Zr₂PtSi₂ (#71) | r2SCAN meta-GGA | volume 16.9 Å³/atom
Bi2(TeO3)3 (P21/c) | HSEsol | net magnetic moment 0.00 μB/atom
PrEuPd₄ (#216) | r2SCAN meta-GGA | density 10.15 g/cm³ | energy above competing phases 12 meV/atom | states at Fermi level 0.71 per eV per atom
Sc₂RhIn(110) surface (#225) | the study of adsorption in HSE06+D4 (starting from r2SCAN's structures) | adsorption energy of O by HSE06+D4 -2.575 eV
CaMgZnN2 (P3m1), anion: N | HSE06 hybrid DFT | energy of hydrolysis to NH3 -2.50 eV per H₂O
InSbS₄ (#82) | r2SCAN+rVV10 | volume 27.2 Å³/atom
ZrRu₃C(100) surface (#221) | r2SCAN meta-GGA (remark: on the Ru2C side of (100), next to Ru) | barrier to splitting adsorbed H2 in r2SCAN 0.15 eV | transition-state energy for splitting H2 in r2SCAN -0.08 eV
RbHgSbSe3 (P21/c), (101) surface | r2SCAN+rVV10 | surface energy 0.32 J/m2
ordered HgGe₀.₅Si₀.₅P₂(100) surface (#82) | r2SCAN meta-GGA | surface energy 0.76 J/m2
CaBi₂O₄ (#15) | r2SCAN meta-GGA | bulk modulus 31 GPa
Rh₁₆W₇TeO₄₈ (#69) | r2SCAN meta-GGA | density 8.18 g/cm³ | energy above competing phases -1 meV/atom | cohesive energy 5.35 eV/atom
ordered BeTe₀.₅Se₀.₅ (#115) | the study of doping limits (r2SCAN+rVV10, against HSE06's band edges) | p-type doping limit above the valence-band top -0.79 eV | n-type doping limit below the conduction-band bottom 0.34 eV | higher doping limit 0.34 eV
Ag₂CdGeTe₃Se(010) surface (#8) | the study of adsorption in HSE06 (starting from r2SCAN+rVV10's structures) | adsorption energy of CO by HSE06 -0.11 eV
Ba₂ZnSb₂ (#72) | r2SCAN meta-GGA | theoretical band gap 0.60 eV
SrCu₃Si₂ (#191) | r2SCAN meta-GGA | net magnetic moment 0.00 μB/atom
Sc₁₆W₁₅N₄₈Te (#146) | r2SCANh | net magnetic moment 0.00 μB/atom
PbAl₂O₄ (#40), neutral O monovacancy, O-rich | r2SCAN meta-GGA | formation energy 6.06 eV
Sc₆Rh₂Sn (#71), neutral Sc monovacancy | r2SCAN meta-GGA | change of the net moment by a vacancy 0.00 μB
NdAlGe₂O₇ (#14) | HSE06 hybrid DFT (remark: 4f moments left out) | net magnetic moment 0.00 μB/atom
K₃VO₄(001) surface (#121) | r2SCAN+rVV10 (remark: the crystal distorts in a learned potential) | semilocal ionisation energy 4.71 eV | semilocal electron affinity 0.50 eV
La₄SnTe₃(001) surface (#139) | r2SCAN+rVV10 | surface energy 0.65 J/m2
MnGaGe(112) surface (#129) | r2SCAN meta-GGA | surface energy 1.06 J/m2
ordered Ba₀.₈₇₅Sr₀.₁₂₅TiO₃ (#107) | HSE06 hybrid DFT | formation energy -3.23 eV/atom
LaCu4Al2 (Pnma) | DFT-LDA | volume 15.0 Å³/atom
Cs₂CeO₃ (#36) | G₀W₀@r2SCAN, before the exciton | theoretical band gap by G0W0, before the exciton 5.30 eV
ZrZnGa₂(111) surface (#123) | r2SCAN meta-GGA | surface energy 1.30 J/m2
chalcopyrite CuGaSe₂ | HSE06 hybrid DFT | formation energy -0.64 eV/atom; vs measured: formation enthalpy -316.6 kJ/mol
ScNbN₂ (#194) | HSE06 hybrid DFT | theoretical least direct gap 0.43 eV
Zn₂SiO₅ (#44) | r2SCAN meta-GGA | formation energy -1.87 eV/atom
TaMnPd₆ (#123) | r2SCAN meta-GGA | density 12.04 g/cm³ | energy above competing phases -39 meV/atom | cohesive energy 4.94 eV/atom | states at Fermi level 0.25 per eV per atom
ordered Mg₀.₇₅Zn₀.₂₅Se(210) surface (#215) | r2SCAN meta-GGA | surface energy 0.75 J/m2
Hf₃Ni₇(100) surface (#2), no spin | r2SCAN meta-GGA | surface energy 2.32 J/m2